Crystal, Space group, Case, Method, Remark, Result
reaction Ru(CH3C(O)CHC(CH2)O)(acac)2* → Ru(acac)2* + CH3C(O)CHC(CH2)O* on Ru(0001) precovered with 15.7 Si per nm², -, "1.59 nm² cell, acac: acetylacetonate", harmonic transition-state theory on r²SCAN+rVV10//rev-vdW-DF2, the same calculation in rev-vdW-DF2 missed its lab check on clean surfaces' barriers; the search may have missed a lower arrangement of the layer, "log10(k_f/s⁻¹) at 200 °C 8.8; log10(k_f/s⁻¹) at 300 °C 9.5; log10(k_f/s⁻¹) at 400 °C 10.0; log10 of the reverse rate constant in s⁻¹ at 300 °C, per site at unit coverages -14.1"
the gas-phase dissociation NbS → Nb + S, -, -, PBE0-D3(BJ)//ωB97X-D3(BJ), not checked against measurements, 0 K bond dissociation energy 5.27 eV
the asymmetric 44.4° grain boundary (1 -11 5)/(-1 -1 1) (Σ21) in fluorite CoSi2, -, -, DFT-PBEsol, not checked against measurements, grain-boundary energy γ_GB 1.18 J m-2
"stepped 4H-SiC(0001) surface with bilayer steps, H-terminated except at the reaction site", -, "reaction CH3Cl(g) → CH3* + Cl* (dissociative adsorption; CH3 goes to the C atom and Cl to the Si atom) at an atom of a step's edge and a top atom bonded to it (bare C and bare Si), 2.62 nm² cell", transition-state theory on HSE06-D3(BJ)//r²SCAN+rVV10, r2SCAN+rVV10 missed its lab check on barriers, "log10(rate/s⁻¹) per free site from the gas at 1 Torr, 1100 °C 3.1; log10(rate/s⁻¹) per free site from the gas at 1 Torr, 1350 °C 3.3; log10(rate/s⁻¹) per free site from the gas at 1 Torr, 1600 °C 3.5; log10(k/s⁻¹) from the adsorbed state at 1100 °C 10.4; log10(k/s⁻¹) from the adsorbed state at 1350 °C 11.0; log10(k/s⁻¹) from the adsorbed state at 1600 °C 11.4"
bare NiAl(110), -, "Cl atom (bonded to Al and 2 Ni of the surface) of reacted SiMeCl3 (split into CH3Cl2Si (on Ni) and Cl (on Al and Ni)), coverage 1.08 per nm²", r²SCAN+rVV10, other products may be lower, adsorbate–surface Cl–Al bond length 2.32 Å; shortest adsorbate–surface Cl–Ni distance 2.42 Å; longest Cl–Ni(surf) bond length 2.53 Å; height relative to the topmost heavy atom of the surface before adsorption 1.7 Å
H-terminated Ge(110) (one H per surface Ge atom), -, "etch step (*Ge)(*GeH)2GeH + H2O(g) → (*Ge)(*GeH)2Ge(OH) + H2(g) (H2O replacing H), 1.36 nm² cell", RPBE//r²SCAN+rVV10, not checked against measurements, pre-reaction adsorption energy (negative = favorable) 0.05 eV; ΔE (separated reactants → separated products) 0.11 eV; energy of reaction from infinitely separated reactants to surface-bound products prior to desorption 0.12 eV; E_des of the gaseous product -0.01 eV
isolated neutral Na–Nb diatomic system, -, "lowest electronic state found, relative to the separate atoms", scalar-relativistic LDA, not checked against measurements, pair interaction energy at an interatomic distance of 0.2 Å 8514.0 eV; pair interaction energy at an interatomic distance of 0.25 Å 5285.3 eV; pair interaction energy at an interatomic distance of 0.3 Å 3440.2 eV; pair interaction energy at an interatomic distance of 0.35 Å 2348.2 eV; pair interaction energy at an interatomic distance of 0.4 Å 1673.3 eV; pair interaction energy at an interatomic distance of 0.45 Å 1231.4 eV
SiH2Cl adsorbate on Rh(211), -, -, rev-vdW-DF2, "this method missed its lab check; a bond is so stretched that an adsorbate may be little more than its pieces; some starts fell apart, so it may be short-lived", "ΔE_f (vs. SiH4(g), HCl(g), H2(g)) -3.09 eV"
gaseous Ir(CNMe), -, name: (methyl isocyanide)iridium, ωB97M-V//ωB97X-D3(BJ), -, "energy of the relaxed cation relative to the cation at the neutral geometry -0.13 eV; ΔE_relax (anion, neutral geometry → anion geometry) -0.52 eV"
"substrate-free ZrO2 film with a thickness of 5 cation layers, cut parallel to the (111) plane of the polar Pca21 crystal", -, "polar axis c, with 3 NH3 taken up on each face per 46 Å² cell", r²SCAN+rVV10, not checked against measurements; sensitive to the arrangement of H; the k-mesh can miss a band edge, bulk-referenced electron affinity (positive polarization face) -0.41 eV; E_vac − E_CBM(bulk) at the negative polar face 0.90 eV
the aqueous equilibrium [Ag(H2O)5]⁺ + CH2N5⁻ ⇌ [Ag(CH2N5)(H2O)] + 4 H2O, -, "ligand, in any protonation state: 5-aminotetrazolate", r²SCAN-D4/SMD//B3LYP-D4 with no outer waters, the same calculation in ωB97M-V/SMD missed its lab check; the method's mean absolute error on like measurements is 8.8 log units; a structure keeps a stray imaginary mode, log10 of the complex formation constant at 25 °C 9.7
gas-phase formation of Al(SiHCl2)F2 and HF from AlF3 and SiH2Cl2 by silylation, -, -, transition-state theory with Eckart tunneling on ωB97M-V//ωB97X-D3(BJ), not checked against measurements, log10(k_∞/cm³ molecule⁻¹ s⁻¹) at 100 °C -37.8; log10(k_∞/cm³ molecule⁻¹ s⁻¹) at 200 °C -32.6; log10(k_∞/cm³ molecule⁻¹ s⁻¹) at 300 °C -29.3; log10(k_∞/cm³ molecule⁻¹ s⁻¹) at 400 °C -26.9
low quartz (SiO2), -, "B-P pair (BSi–PSi), charge +1, spin 1/2, about C1 symmetry, nucleus: O with 1 B at 1.46 Å and 1 Si at 1.67 Å, 2.17 Å from the atom with the most spin", r²SCAN on HSE06 geometries, in a test radical the isotropic part was over 25% off the all-electron value, ¹⁷O A_iso -64.4 MHz; ¹⁷O axial hyperfine parameter b with A∥ = a + 2b -65.6 MHz
dissociation of aqueous [Cu(OH)(H2O)] into H⁺ and [Cu(OH)2]⁻, -, -, PBE0-D3(BJ)/SMD//B3LYP-D4 with 12 explicit outer waters, the same calculation in ωB97M-V/SMD missed its lab check; the method's mean absolute error on like measurements is 2.2 log units, pKa (25 °C) 9.6
CH3CHCHC(CH3)O adsorbed on Co/Si-terminated CoSi(100), -, -, rev-vdW-DF2, -, "ΔZPE_ads 0.01 eV; net QTAIM charge on the adsorbate -0.71 e; work-function difference between the surface with and without the adsorbate, one adsorbate per 1.17 nm² -0.62 eV; largest harmonic frequency of the adsorbed species 3064 cm^-1"
"In-Ga-Zn oxide (amorphous, 5:1:6 metal atomic ratio)", -, hydroxyl's H at an O vacancy holding two H (charge +2), DFT-r2SCAN, "such values missed their lab check, which had only other elements; a learned potential made the glass; some sites include a lasting rearrangement of the glass", "average absolute value of C_Q(²H) across 4 sites 0.155 MHz; ²H quadrupole coupling e²qQ/h (C_Q), smallest magnitude among 4 sites 0.113 MHz; largest ²H NMR quadrupolar coupling magnitude C_Q in a set of 4 sites 0.180 MHz; site-to-site variation in the absolute ²H quadrupole coupling constant C_Q (1σ, 4 sites) 0.030 MHz"
CH3C(CH2)N adsorbate on W(110), -, -, optB88-vdW//rev-vdW-DF2, the same calculation in rev-vdW-DF2 missed its lab check, "ΔE_f (vs. CH4(g), NH3(g), H2(g)) 0.63 eV"
dissociative ionization of gas-phase TeF5 by electron impact to give TeF4⁺ + F + 2e⁻, -, -, ωB97M-V//ωB97X-D3(BJ), not checked against measurements, thermodynamic threshold energy at 0 K 13.86 eV
θ-CuAl2 (101)[010] STGB containing Ti substituted for Al, -, 4.34 solute atoms per nm², DFT-r2SCAN, a lower structure of the clean boundary exists, "minimum Ti-Cu distance 2.70 Å; minimum Ti-Al distance 2.82 Å; increase in normal expansion over the pure, solute-free grain boundary 0.03 Å"
amorphous HfO2 film with TaN(001) top and bottom electrodes and 4.8 × 10¹⁴ cm⁻² of extra oxygen, -, Ta atom (bonded to 6 N at 2.14 to 2.32 Å and 1 Ta at 2.75 Å; 2.3 Å into the electrode from the electrode's outer plane) in a stack, PBEsol ΔSCF on r²SCAN geometries, "atoms' shifts narrowly missed their lab check; one small model of the interface; the stack has a lower, rebuilt form", "Ta 4f BE shift vs. TaF5(g) (solid from E_F, gas from E_vac) -11.49 eV; ΔE_B(Ta 4f) relative to the mean line inside the electrode -0.10 eV; initial-state (IS) term of the Ta 4f core-level shift (CLS) with the mean line inside the electrode set to zero -0.21 eV; final-state relaxation contribution to the Ta 4f binding-energy shift with respect to the average line inside the electrode 0.11 eV"
"In-Ga-Zn oxide (amorphous, 1:1:4 metal atomic ratio)", -, "Ga atom (neighbours O at 1.83, 1.85 and 1.87 Å; H at 1.61 Å; nearest metal Zn at 2.87 Å; 1.61 Å from the defect) at an O vacancy holding two H (charge 0; as two H on metals; the missing O was bonded to 2 Ga and 1 Zn; nearest metals Zn at 1.9 Å, Ga at 1.9 Å, Ga at 2.1 Å, Ga at 3.0 Å and Ga at 3.1 Å)", r²SCAN ΔSCF, not checked against measurements; a learned potential made the glass; includes a lasting rearrangement of the glass, ΔE_B(Ga 2p) with respect to the pristine-film Ga average 0.10 eV
isolated neutral N–Ba diatomic system, -, "lowest electronic state found, relative to the separate atoms", scalar-relativistic LDA, not checked against measurements, pair interaction energy at an interatomic distance of 1.1 Å 35.90 eV; pair interaction energy at an interatomic distance of 1.2 Å 19.61 eV; pair interaction energy at an interatomic distance of 1.3 Å 9.736 eV; pair interaction energy at an interatomic distance of 1.4 Å 3.825 eV; pair interaction energy at an interatomic distance of 1.5 Å 0.319 eV; pair interaction energy at an interatomic distance of 1.6 Å -1.739 eV
"Si(100)-(2×1), with one H on each dimer atom", -, "etch step (*Si)2(*SiH)SiF + HF(g) + H2O(g) → (*Si)(*SiH)SiF2 + *SiH + H2O(g) (HF breaking the Si-Si back bond, with H2O as the proton's relay; biaxially strained by -2%), 1.14 nm² cell", RPBE//r²SCAN+rVV10, r2SCAN+rVV10 missed its lab check on barriers; a higher saddle may lie on the way; the saddle covers only a later part of the step; the saddle covers only part of the step, E(TS) − E(adsorbed products) 1.47 eV
isolated neutral B–Mn diatomic system, -, "lowest electronic state found, spin-unrestricted", scalar-relativistic r²SCAN, -, N↑ − N↓ at 0.35 Å separation 0.00; N↑ − N↓ at 0.4 Å separation 0.00; N↑ − N↓ at 0.45 Å separation 0.00; N↑ − N↓ at 0.5 Å separation 0.00; N↑ − N↓ at 0.6 Å separation 2; N↑ − N↓ at 0.7 Å separation 2
(0001)-oriented wurtzite AlN between shorted (111)-oriented aluminum electrodes, -, "10 cation planes thick, fcc Al strained to fit the film, abrupt single-domain model", LDA on r²SCAN+rVV10 geometries, the same calculation in HSE06 missed its lab check; an electrode reconstructed, φ_Bn at the interface where P points from the electrode into the film 1.90 eV; electron injection barrier at the electrode to which the polarization points 1.95 eV; φ_Bp at the interface where P points from the electrode into the film 2.42 eV; E_F − E_V at the interface that the polarisation points towards 2.37 eV
O vacancy that has trapped two H in amorphous Ga–Zn oxide of composition Ga:Zn = 1:2, -, mean over sites, DFT-HSE06, a learned potential made the glass; not checked against measurements, "E_a,min of a single metal-to-metal H hop, q = 0 0.63 eV; min. single-hop barrier (2 metal-bound H → 1 metal-bound H + OH, charge 0) 1.53 eV; minimum elementary-step reaction barrier from two metal-coordinated H to H2 (defect charge 0) 1.54 eV"
gas-phase dissociation TiF4(PH3)⁺ (in loosely held pieces) → TiF3(PH3) + F⁺, -, -, ωB97M-V//ωB97X-D3(BJ), not checked against measurements, D(0 K) 13.10 eV
gas-phase dissociative ionization e⁻ + Y(tBu)Cl2 → YCl2 + tBu⁺ + 2 e⁻, -, -, B2GP-PLYP-D3(BJ)//ωB97X-D3(BJ), not checked against measurements, thermodynamic threshold energy at 0 K 9.19 eV
adsorbed Ti[N(CH3)2]2 on the aluminum-terminated (110) surface of Al3Ti, -, -, r²SCAN+rVV10//rev-vdW-DF2, the same calculation in rev-vdW-DF2 missed its lab check; may include the slab's own magnetism, "ΔE_form (ref. Ti(s), CH4(g), NH3(g), H2(g)) 1.43 eV"
[NbOF3(OH)2]²⁻ in aqueous solution, -, "octahedral, singlet", B3LYP-D4/C-PCM with no outer waters, -, smallest bond length between Nb and F 2.009 Å; longest Nb–F bond length 2.119 Å; niobium–oxo bond distance 1.766 Å; Nb–O(hydroxo) bond length 2.004 Å
surface reaction CH3NC(CH3)(O)NCH3_ads → CH3NC(CH3)O_ads + CH3N_ads over Ni(111), -, -, r²SCAN+rVV10//rev-vdW-DF2, the same calculation in rev-vdW-DF2 missed its lab check, energy barrier for the surface reaction from the adsorbed initial state 0.29 eV
ZnInGaO4, "R3m, no. 160", "Na substitutional on In (NaIn), with the pure elements as reservoirs", rev-vdW-DF2 with HSE06 band edges, not checked against measurements, formation energy for E_F in the middle of the band gap 3.45 eV; favored charge state for the Fermi level at the gap center -2 e